{"compound": "NaCl-type YAs", "system": "isolated Pd solute atom", "method": "r²SCAN", "remark": "it replaces As; with a chemical potential of -3.63 eV for the replaced atom", "heat of solution from its element [eV]": -1.17}
{"compound": "Ge2 Rh2 Th1", "space_group": "I4/mmm", "system": "dilute boron-on-germanium substitution", "method": "r²SCAN", "remark": "with a chemical potential of -0.73 eV for the replaced atom", "heat of solution from its element [eV]": 0.15}
{"compound": "EuCo2As2", "space_group": "I4/mmm", "system": "dilute Cr solute", "method": "r²SCAN", "remark": "it replaces Co; with a chemical potential of -0.12 eV for the replaced atom", "heat of solution from its element [eV]": 0.03}
{"compound": "As1 Cu3 S4", "space_group": "P-43m", "system": "isolated Si solute atom", "method": "r²SCAN", "remark": "it replaces As; with a chemical potential of -0.7 eV for the replaced atom", "heat of solution from its element [eV]": -2.75}